First-principles data

| Compound | Symmetry | Functional | Result |
|---|---|---|---|
| Ag₃FH₂ | I4/mmm | vdW-DF | minimum optical phonon frequency ω_min at the Γ point (imaginary modes negative) -197.6 cm-1 |
| SnHfO₃ (tin hafnium oxide) | P2₁/m | r2SCAN meta-GGA | minimum optical phonon frequency ω_min at the Γ point (imaginary modes negative) 76.94 cm-1; orientation-averaged phonon thermal conductivity at room temperature 6.678 W/m·K; orientation-averaged phonon thermal conductivity at room temperature for isotopically pure material 6.734 W/m·K |